compound	symmetry	theory	effective mass of electrons [mₑ]
Na2CeSbSe4	P2/m	r2SCAN+rVV10	0.33
Rb5CuO2Te	P4/mmm	r2SCAN+rVV10	0.86
InWO4F	C2/m	r2SCAN meta-GGA	2.80
KCdNiCl6	C2	r2SCAN+U+rVV10	6.60